r2SCAN and HSE06 gives Lu2Cu2O5 (space group Pna21) a square of the largest thickness-shear coupling factor k of 0.0 %, a maximum e31,f of 0.11 C/m² and an energy-harvesting figure of merit FOM_max of 0.1 GPa.
r2SCAN meta-GGA predicts that CuRhSiS4 (space group Imma) has a heat capacity per unit mass at constant volume and 298 K of 0.461 J/g·K.
r2SCAN with spin–orbit coupling predicts that p-type transport in Nd(OH)2Cl (space group P21/m) has a 600 K Seebeck coefficient when doped to 1e+18 carriers per cubic centimeter of 716 uV/K, a 600 K Seebeck coefficient when doped to 1e+19 carriers per cubic centimeter of 518 uV/K, a 600 K Seebeck coefficient when doped to 1e+20 carriers per cubic centimeter of 327 uV/K and a 600 K Seebeck coefficient when doped to 1e+21 carriers per cubic centimeter of 167 uV/K.
r2SCAN meta-GGA gives LaZn2 (space group Imma) a maximum phonon energy of 22 meV.